Calculated properties

r²SCAN+U predicts that trigonal MgNi2F6 in P-31m has an E above hull of 28 meV per atom and a theoretical density of 4.35 g cm⁻³.
r²SCAN+SOC predicts that mobile holes (h⁺) in monoclinic Bi2MgO4 in C2/m has a Seebeck coefficient (1e+18 cm⁻³ doping, 600 K) of 740 μV K⁻¹, a Seebeck coefficient (1e+19 cm⁻³ doping, 600 K) of 542 μV K⁻¹, a Seebeck coefficient (1e+20 cm⁻³ doping, 600 K) of 346 μV K⁻¹ and a Seebeck coefficient (1e+21 cm⁻³ doping, 600 K) of 171 μV K⁻¹.